DFT results

## tungsten disilicide, step along [1-10] on the (110) surface, C11b structure, unreconstructed, one layer high, from the vicinal (2 2 -1) surface with terraces 15.6 Å wide, second lowest-energy edge termination in PBEsol at midway chemical potentials, whose least coordinated atom is Si with 5 neighbours, stoichiometric
DFT (PBEsol) results
remark: the same calculation in r2SCAN+rVV10 missed its lab check; the unreconstructed terrace may be unstable against steps
step formation energy per period: 636 meV
step formation energy per length: 140.2 meV/Å

## CoSi2, B step (close-packed, with a triangular microfacet) on the (111) surface, fluorite structure, unreconstructed, terrace ending in a whole Si-Co-Si layer, one layer high, from the vicinal (331) surface with terraces 7.6 Å wide, second lowest-energy edge termination in PBEsol at midway chemical potentials, whose least coordinated atom is Si with 4 neighbours, with 1 more Si atom per period than the crystal and its terraces would have
LDA on rescaled PBEsol geometries results
remark: the same calculation in r2SCAN+rVV10 missed its lab check
step formation energy per period (chemical potentials midway between the pure elements' limits): 1348 meV
step formation energy per length (chemical potentials midway between the pure elements' limits): 360.6 meV/Å
step formation energy per period (Co-rich, at pure Co's chemical potential): 1810 meV
step formation energy per period (Si-rich, at pure Si's chemical potential): 886 meV

## molybdenum (space group Im-3m, No. 229), step along [01-1] (that of faces tilted towards (111)) on the (211) surface, non-reconstructed (533) vicinal slab, 1 ML step height, 14.4 Å terrace width
DFT (PBEsol) results
remark: the same calculation in r2SCAN+rVV10 missed its lab check; not converged with the slab's thickness or the k-mesh; depends on the convention for the terraces' area, here their perpendicular projection
step formation energy per period: 339 meV
step formation energy per length: 76.7 meV/Å

## copper (space group Fm-3m, No. 225), step along [010] on the (100) surface, non-reconstructed (701) vicinal slab, 1 ML step height, 12.5 Å terrace width
LDA on rescaled PBEsol geometries results
remark: the same calculation in r2SCAN+rVV10 missed its lab check
step formation energy per period: 329 meV
step formation energy per length: 93.4 meV/Å